First-principles data

hybrid DFT (HSE06) gives a Ga-on-In substitution (12-fold site) in In4Co (space group R-3m, no. 166) (1 in 28) a DOS near E_F (about ±0.4 eV) of 0.338 states/eV per atom.
r²SCAN+rVV10 gives a Ge-on-Se substitution (site 1 of 2) in 4Hb-TaSe2 (1 in 24) a DOS near E_F (about ±0.4 eV) of 0.514 states/eV per atom.
DFT-PBEsol gives Ag5Pd5Mg2 (space group C2/m, no. 12) a DOS near E_F (about ±0.4 eV) of 0.346 states/eV per atom.
DFT (r2SCAN) gives a Mg-on-Zn substitution in AlZnY2 (space group Fm-3m, no. 225) (1 in 8) a DOS near E_F (about ±0.4 eV) of 0.565 states/eV per atom.
DFT (r2SCAN) predicts that Ge substituting for Si in Ir2Ni4GaSi (space group P-4m2) (1 in 4) has a DOS near E_F (about ±0.4 eV) of 0.736 states/eV per atom, a spin polarization near the Fermi level of -50.19 %, a total spin magnetic moment of the cell of 10.49 Bohr magnetons and a maximum local spin moment of 0.819 Bohr magnetons.
hybrid DFT (HSE06) gives a neutral Au-on-As antisite in SrAu4As2 (space group P42/mnm) (28-atom cell) a DOS near E_F (about ±0.4 eV) of 0.202 states/eV per atom.
SOGGA11 gives a neutral Mn vacancy defect in MnCrNb2 (space group Fm-3m, no. 225) (32-atom cell) a DOS near E_F (about ±0.4 eV) of 0.901 states/eV per atom.
BEEF-vdW gives neutral Zn on the Ag site in Zn2AgY5 (space group Fmmm, no. 69) (32-atom cell) a DOS near E_F (about ±0.4 eV) of 1.206 states/eV per atom.
HSE06+D3(BJ) predicts that a Br-on-Te substitution (site 2 of 2) in Pt3SSe3Te2 (space group Cm, no. 8) (1 in 12) has a DOS near E_F (about ±0.4 eV) of 0.230 states/eV per atom.
BEEF-vdW gives a neutral vanadium vacancy defect (site 3 of 3) in Ga2V5C3 (space group R-3m, no. 166) (40-atom cell) a DOS near E_F (about ±0.4 eV) of 0.501 states/eV per atom.
DFT-PBEsol gives neutral Ga on the Mg site (13-fold site) in Ga2CuMg6 (space group P-62m, no. 189) (27-atom cell) a DOS near E_F (about ±0.4 eV) of 0.379 states/eV per atom.
optB88-vdW predicts that Hf substituting for Ti in TiW6 (space group R-3m) (1 in 4) has a DOS near E_F (about ±0.4 eV) of 0.465 states/eV per atom.